First-principles data

HfTiV2Ge2 (I4mm)
functional: DFT-r2SCAN
states at the Fermi level: 0.38 per eV per atom

tetragonal Mn-Fe-Ni compound Mn3FeNi12 (P4/mmm)
functional: DFT-r2SCAN
states at the Fermi level: 0.40 per eV per atom